c-silicon, substitutional Ni, charge +1, spin 1/2, about C3v symmetry, nucleus: Si with 4 Si at 2.35 to 2.36 Å, 5.87 Å from the atom with the most spin, mean of 3 alike | HSE06 hybrid DFT (remark: sensitive to the k-mesh; the isotropic part lacks core polarization) | ²⁹Si isotropic hyperfine coupling constant -14.0 MHz | ²⁹Si dipolar hyperfine coupling T (A∥ = a<sub>iso</sub> + 2T) -4.13 MHz